HSE06 run on Sr2Rh4ZnSn3 (space group No. 115), neutral zinc-on-tin antisite (4-fold site), 30-atom cell, chemical potentials of the pure elements (remark: doubtful: it includes the strain energy of another functional's geometry) finished: defect formation energy = 0.71 eV